Simulation summary

We ran GGA-PBEsol on the neutral Oᵢ defect in HfNbN₂ [P3m1, no. 156] (36-atom cell) and found that its DOS near EF (about ±0.4 eV) is 0.298 states/eV per atom.
We ran HSE06 hybrid DFT on a neutral C vacancy (4-fold site) in ZrSiC2 [P63mc] (32-atom cell) (remark: doubtful: the moment doesn't fit the electron count, so bands are partly filled on this k-mesh) and found that its calculated energy separation between the highest filled and lowest empty states is 0.000 eV, its cell spin magnetic moment is 1.5 μB and its largest on-site spin moment is 0.193 μB.
When a neutral Sc vacancy (site 1 of 2) in Sc2InAlO6 [R3] (40-atom cell, from the pure elements) is calculated with MACE-MPA-0+D3(BJ) (machine-learned potential), the defect formation energy is 12.64 eV.
We ran r²SCAN+D3(BJ) on the Bi_Te defect (site 3 of 3) in ordered Sb₂S₁.₅Te₁.₅ [P1, no. 1] (1 in 9) (remark: doubtful: it includes the strain energy of another functional's geometry) and found that its substitution energy is 0.58 eV.